Computed values

- Sr3ZnNb2O9 (space group P-3m1), (01-12) surface: r²SCAN ionization energy 5.8 eV
- Hf5 O36 Si1 Sr24(112̄0) surface (space group No. 147): r²SCAN ionization energy 3.8 eV
- Al1 I6 Sb1(201̄) surface (space group No. 12): r2SCAN+rVV10 ionization energy 6.4 eV
- C2 F4 O4 S1(100) surface (space group No. 14): r2SCAN+rVV10 ionization energy 8.8 eV
- LaBiSe (space group P4/nmm), (111) surface: r²SCAN ionization energy 3.6 eV
- Na3Mn(CO3)(PO4) (space group P21/m), (010) surface: r2SCAN+U+rVV10 ionization energy 4.2 eV
- La3 O6 Y1(213̄4) surface (space group No. 148): r²SCAN ionization energy 4.3 eV
- As2 In3 Li1 S2(001) surface (space group No. 115): r²SCAN ionization energy 4.7 eV
- Br3 Ca3 N1(001) surface (space group No. 11): r²SCAN ionization energy 5.8 eV
- perovskite HoScO₃(121) surface: r²SCAN (remark: 4f levels left out) ionization energy 6.5 eV
- Bi2Ga4O9 (space group Pbam), (010) surface: r²SCAN ionization energy 5.9 eV
- Gd1 Li1 Te2(0001) surface (space group No. 166): r2SCAN+rVV10 ionization energy 4.5 eV
- 4H-ZnS(112̄0) surface: r²SCAN ionization energy 6.4 eV; vs measured: ZnS (phase not stated): ionisation energy = 7.5 eV (photothreshold)
- Cr1 Fe1 O6 Y2(211̄) surface (space group No. 14): r²SCAN ionization energy 5.3 eV
- calcite-type GaBO3 (space group R-3c), (10-14) surface: r²SCAN ionization energy 7.8 eV
- Ba1 Ga4 O7(311̄) surface (space group No. 15): r²SCAN ionization energy 6.4 eV
- ScInTe3 (space group Cmc21), (010) surface: r²SCAN ionization energy 5.5 eV
- O3 Ti1 V1(112̄0) surface (space group No. 161): r²SCAN ionization energy 4.3 eV
- O3 Pb1 Zn1(0001) surface (space group No. 148): r2SCAN+rVV10 ionization energy 7.0 eV
- Cd1 Cs1 Se3 Tm1(010) surface (space group No. 63): r2SCAN+rVV10 (remark: 4f levels left out) ionization energy 3.0 eV
- Hg1 K1 Sb1(112̄4) surface (space group No. 194): r²SCAN ionization energy 4.1 eV
- Mg1 O6 Sr2 Te1(112) surface (space group No. 87): r2SCAN+U+rVV10 ionization energy 6.2 eV
- As1 Mg2 P3 Si2(301̄) surface (space group No. 5): r²SCAN ionization energy 5.5 eV
- calcite-type AlBO3 (space group R-3c), (10-14) surface: r2SCAN+rVV10 ionization energy 7.8 eV